Simulation summary

ReAsS [Pmn2_1] | r2SCAN | formation energy: -0.32 eV/atom